Calculated properties

CaZrPt (P4/nmm, tetragonal) | r2SCAN meta-GGA | elastic stiffness C11 125 GPa | elastic stiffness C12 47.7 GPa | elastic stiffness C13 50.6 GPa | elastic stiffness C33 98.3 GPa | elastic stiffness C44 19.5 GPa | elastic stiffness C66 29.1 GPa
Sc5P4O (I4) | r2SCAN meta-GGA | elastic stiffness C11 196 GPa | elastic stiffness C12 63.0 GPa | elastic stiffness C13 31.3 GPa | elastic stiffness C33 210 GPa | elastic stiffness C44 53.2 GPa | elastic stiffness C66 62.9 GPa
Sb2Se2S (R3m, rhombohedral) | r²SCAN+rVV10 | elastic stiffness C11 91.9 GPa | elastic stiffness C12 30.5 GPa | elastic stiffness C13 19.4 GPa | elastic stiffness C33 38.1 GPa | elastic stiffness C44 18.7 GPa | elastic stiffness C14 -8.9 GPa
HfZr2InB (P4/mmm) | r2SCAN meta-GGA | elastic stiffness C11 273 GPa | elastic stiffness C12 45.5 GPa | elastic stiffness C13 48.3 GPa | elastic stiffness C33 281 GPa | elastic stiffness C44 76.2 GPa | elastic stiffness C66 69.5 GPa
SrHCl3 (P21/c) | r2SCAN meta-GGA | elastic stiffness C44 13.3 GPa | elastic stiffness C55 15.8 GPa | elastic stiffness C66 12.0 GPa | elastic stiffness C15 -6.0 GPa | elastic stiffness C25 -1.4 GPa | elastic stiffness C35 -6.1 GPa
ScGeTe (P4/nmm) | r2SCAN meta-GGA | elastic stiffness C11 146 GPa | elastic stiffness C12 43.2 GPa | elastic stiffness C13 40.4 GPa | elastic stiffness C33 80.5 GPa | elastic stiffness C44 33.8 GPa | elastic stiffness C66 70.7 GPa
GdMgPd (P-62m, hexagonal) | r2SCAN meta-GGA | elastic stiffness C11 97.3 GPa | elastic stiffness C12 56.5 GPa | elastic stiffness C13 65.5 GPa | elastic stiffness C33 91.2 GPa | elastic stiffness C44 33.0 GPa
GdPtSn (Pnma) | r2SCAN meta-GGA | elastic stiffness C44 53.5 GPa | elastic stiffness C55 43.4 GPa | elastic stiffness C66 43.1 GPa
Sc6CuZn5 (Cmmm, orthorhombic) | r2SCAN meta-GGA | elastic stiffness C44 70.2 GPa | elastic stiffness C55 71.5 GPa | elastic stiffness C66 28.0 GPa
SrMgSn (P-62m, hexagonal) | r2SCAN meta-GGA | elastic stiffness C11 76.9 GPa | elastic stiffness C12 16.5 GPa | elastic stiffness C13 22.0 GPa | elastic stiffness C33 80.2 GPa | elastic stiffness C44 36.6 GPa
MgAg4Al3 (C2/m) | r2SCAN meta-GGA | elastic stiffness C46 10.1 GPa
C12H22CoN4O6 (P-1, triclinic) | r²SCAN+rVV10 | elastic stiffness C11 42.5 GPa | elastic stiffness C12 10.0 GPa | elastic stiffness C13 12.1 GPa | elastic stiffness C22 35.0 GPa | elastic stiffness C23 7.3 GPa | elastic stiffness C33 27.8 GPa